Calculated properties

compound	symmetry	case	method	result
MoSr3O6	R-3, No. 148	Ge incorporated on the Mo sublattice (Ge_Mo)	the study of a defect (r²SCAN, against HSE06's band edges, with one trapped carrier's self-interaction removed)	defect formation enthalpy at mid-gap EF under the growth conditions most favourable to the defect 2.93 eV
MgSiAsP	I2_12_12_1, No. 24	O in an interstitial position (O_i)	the study of a defect (r²SCAN, against HSE06's band edges)	defect formation enthalpy at mid-gap EF under the growth conditions most favourable to the defect 2.42 eV; interstitial E_f at EF = Eg/2 (elemental chemical potential) -2.23 eV
M'-type TaYO4	-	Th incorporated on the Ta sublattice (Th_Ta)	the study of a defect (r²SCAN, against HSE06's band edges)	defect formation enthalpy at mid-gap EF under the growth conditions most favourable to the defect 1.24 eV
Bi2SrO4	C2/m, No. 12	Co incorporated on the Bi sublattice (Co_Bi)	the study of a defect (r²SCAN+rVV10, against HSE06's band edges)	defect formation enthalpy at mid-gap EF under the growth conditions most favourable to the defect 1.24 eV
TiPtSr2O6	I4/m, No. 87	Co in an interstitial position (Co_i)	the study of a defect (r²SCAN, against HSE06's band edges)	defect formation enthalpy at mid-gap EF under the growth conditions most favourable to the defect 4.72 eV; interstitial E_f at EF = Eg/2 (elemental chemical potential) 2.41 eV
RhBi7Br8	P2_1/c, No. 14	Fe in an interstitial position (Fe_i)	the study of a defect (r²SCAN+rVV10, against HSE06's band edges)	defect formation enthalpy at mid-gap EF under the growth conditions most favourable to the defect 1.46 eV; interstitial E_f at EF = Eg/2 (elemental chemical potential) 1.46 eV
Zn2CdSe3	Cc, No. 9	Cu incorporated on the Cd sublattice (Cu_Cd)	the study of a defect (r²SCAN+rVV10, against HSE06's band edges, with one trapped carrier's self-interaction removed)	defect formation enthalpy at mid-gap EF under the growth conditions most favourable to the defect 0.32 eV
Bi2O2Te	I4/mmm, No. 139	Li in an interstitial position (Li_i)	the study of a defect (r²SCAN, against HSE06's band edges)	defect formation enthalpy at mid-gap EF under the growth conditions most favourable to the defect 1.26 eV; interstitial E_f at EF = Eg/2 (elemental chemical potential) -0.81 eV
CuAu-ordered In0.5Ga0.5Sb	-	As incorporated on the Sb sublattice (As_Sb)	the study of a defect (r²SCAN+rVV10, against HSE06's band edges)	defect formation enthalpy at mid-gap EF under the growth conditions most favourable to the defect 0.22 eV
cadmoselite (CdSe)	-	Co in an interstitial position (Co_i)	the study of a defect (r²SCAN, against HSE06's band edges)	defect formation enthalpy at mid-gap EF under the growth conditions most favourable to the defect 1.33 eV; interstitial E_f at EF = Eg/2 (elemental chemical potential) 1.33 eV
ordered Mg0.75Cd0.25Se	P-43m, No. 215	K incorporated on the Mg sublattice (K_Mg)	the study of a defect (r²SCAN+rVV10, against HSE06's band edges, with one trapped carrier's self-interaction removed)	defect formation enthalpy at mid-gap EF under the growth conditions most favourable to the defect 1.60 eV
In7Te10	R32, No. 155	Cd incorporated on the In sublattice (Cd_In)	the study of a defect (r²SCAN+rVV10, against HSE06's band edges)	defect formation enthalpy at mid-gap EF under the growth conditions most favourable to the defect 0.41 eV
post-perovskite MgGeO3	Cmcm	interstitial Cu	the study of a defect (r²SCAN, against HSE06's band edges)	defect formation enthalpy at mid-gap EF under the growth conditions most favourable to the defect 3.78 eV; copper interstitial defect formation energy relative to the pure element, with the Fermi level at midgap 3.78 eV
4H-SiC	-	Ru incorporated on the Si sublattice (Ru_Si)	the study of a defect (r²SCAN, against HSE06's band edges)	defect formation enthalpy at mid-gap EF under the growth conditions most favourable to the defect 4.20 eV; ΔHf of the defect at EF = E_VBM + Eg/2 on its energetically preferred site, in its most favorable growth limit 4.20 eV
ordered Sb2Se2.625S0.375	P-1, No. 2	Cu in an interstitial position (Cu_i)	the study of a defect (r²SCAN+rVV10, against HSE06's band edges)	defect formation enthalpy at mid-gap EF under the growth conditions most favourable to the defect 0.40 eV; interstitial E_f at EF = Eg/2 (elemental chemical potential) 0.14 eV
CdI2-type SiS2	-	Sb incorporated on the Si sublattice (Sb_Si)	the study of a defect (r²SCAN+rVV10, against HSE06's band edges, with one trapped carrier's self-interaction removed)	defect formation enthalpy at mid-gap EF under the growth conditions most favourable to the defect 0.79 eV
MgCd3O4	P-43m	interstitial Ni	the study of a defect (r²SCAN, against HSE06's band edges)	defect formation enthalpy at mid-gap EF under the growth conditions most favourable to the defect -0.19 eV; interstitial E_f at EF = Eg/2 (elemental chemical potential) -0.19 eV
ordered Sr0.75Ca0.25O	Pm-3m, No. 221	Fe in an interstitial position (Fe_i)	the study of a defect (r²SCAN, against HSE06's band edges)	defect formation enthalpy at mid-gap EF under the growth conditions most favourable to the defect 3.25 eV; interstitial E_f at EF = Eg/2 (elemental chemical potential) 3.25 eV
Ta7BiO19	P-6c2, No. 188	Si in an interstitial position (Si_i)	the study of a defect (r²SCAN, against HSE06's band edges)	defect formation enthalpy at mid-gap EF under the growth conditions most favourable to the defect 1.10 eV; interstitial E_f at EF = Eg/2 (elemental chemical potential) -2.62 eV
Ag6GeO8S	I4_1/amd, No. 141	Sc incorporated on the Ge sublattice (Sc_Ge)	the study of a defect (r²SCAN, against HSE06's band edges)	defect formation enthalpy at mid-gap EF under the growth conditions most favourable to the defect 2.18 eV; ΔHf of the defect at EF = E_VBM + Eg/2 on its energetically preferred site, in its most favorable growth limit 2.18 eV
CdZnSi2P4	I-4	K on Cd's site	the study of a defect (r²SCAN, against HSE06's band edges)	defect formation enthalpy at mid-gap EF under the growth conditions most favourable to the defect 3.06 eV
Bi3ScS6	R-3	Mn on Sc's site	the study of a defect (r²SCAN, against HSE06's band edges)	defect formation enthalpy at mid-gap EF under the growth conditions most favourable to the defect 0.12 eV
CdCu2GeTe4	I-42m, No. 121	Si in an interstitial position (Si_i)	the study of a defect (r²SCAN+rVV10, against HSE06's band edges)	defect formation enthalpy at mid-gap EF under the growth conditions most favourable to the defect 2.35 eV; interstitial E_f at EF = Eg/2 (elemental chemical potential) 2.32 eV
In2HgCu2S5	Cm, No. 8	vanadium incorporated on the Cu sublattice	the study of a defect (r²SCAN, against HSE06's band edges)	defect formation enthalpy at mid-gap EF under the growth conditions most favourable to the defect 1.58 eV
ZnH2C4O4	C2/c, No. 15	N incorporated on the O sublattice (N_O)	the study of a defect (r²SCAN, against HSE06's band edges)	defect formation enthalpy at mid-gap EF under the growth conditions most favourable to the defect 2.67 eV
CdGa4Sb4S	R3m	interstitial Na	the study of a defect (r²SCAN+rVV10, against HSE06's band edges)	defect formation enthalpy at mid-gap EF under the growth conditions most favourable to the defect 0.92 eV; interstitial E_f at EF = Eg/2 (elemental chemical potential) -0.33 eV
BaGeN2	Pbca, No. 61	Ga incorporated on the Ge sublattice (Ga_Ge)	the study of a defect (r²SCAN, against HSE06's band edges, with one trapped carrier's self-interaction removed)	defect formation enthalpy at mid-gap EF under the growth conditions most favourable to the defect 0.37 eV
AgTaP4O13	P2_12_12_1, No. 19	Zn in an interstitial position (Zn_i)	the study of a defect (r²SCAN, against HSE06's band edges, with one trapped carrier's self-interaction removed)	defect formation enthalpy at mid-gap EF under the growth conditions most favourable to the defect 1.96 eV; interstitial E_f at EF = Eg/2 (elemental chemical potential) -0.82 eV
SnCa7N6	Ibam, No. 72	Ir incorporated on the Sn sublattice (Ir_Sn)	the study of a defect (r²SCAN, against HSE06's band edges)	defect formation enthalpy at mid-gap EF under the growth conditions most favourable to the defect 0.79 eV
Sb8Se3S9	P-1	interstitial Na	the study of a defect (r²SCAN+rVV10, against HSE06's band edges)	defect formation enthalpy at mid-gap EF under the growth conditions most favourable to the defect 0.86 eV; interstitial E_f at EF = Eg/2 (elemental chemical potential) -1.32 eV
ordered Hf0.25Ti0.75O2	P2/c, No. 13	Co incorporated on the Ti sublattice (Co_Ti)	the study of a defect (r²SCAN, against HSE06's band edges)	defect formation enthalpy at mid-gap EF under the growth conditions most favourable to the defect 1.08 eV
HfTaN3	Pnma	Pb on Ta's site	the study of a defect (r²SCAN, against HSE06's band edges)	defect formation enthalpy at mid-gap EF under the growth conditions most favourable to the defect 6.26 eV; ΔHf of the defect at EF = E_VBM + Eg/2 on its energetically preferred site, in its most favorable growth limit 6.26 eV